diantimony trisulfide, isolated sheet by revPBE+D3(BJ) → computed Eg (direct) 1.547 eV
WMoTeSe3 (P1), +2% uniaxial strain along [001] by HSE06@PBE → computed Eg (direct) 1.541 eV
Y2ScGaN4 (R3m), on the lattice of Y2ScInN4 by HSE03 → computed Eg (direct) 2.267 eV
GeSi2 (Cm), at 4 GPa by AM05 → computed Eg (direct) 0.465 eV
RbNaH2O2 (Pm), -3% uniaxial strain along [001], other dimensions held by HSE06@PBE → computed Eg (direct) 4.379 eV
NaSr3BiO6 (R-3c), +2.4% uniaxial strain along [1-100] by DFT (PBE) → computed Eg (direct) 1.924 eV
BaSrHfTiO6 (F-43m), -2.4% biaxial strain in the (001) plane by RPBE → computed Eg (direct) 2.521 eV
In3Al3PAs5 (P3m1) by HSE06@PBE → computed Eg (direct) 1.370 eV